Crystal & Case & Theory & Remark & ε(-1/-2) − E_VBM, 4H-SiC [eV] \\
\hline
regular C-C bond with added S in interface model 4 of SiO2 on the polar faces of 4H-SiC & 1.1 Å into the 4H-SiC from interface 1, the Si face, (0001), of 4H-SiC against SiO2 & HSE06 hybrid DFT & one site in one model; one charge is only metastable; this method missed its lab check & 3.56 \\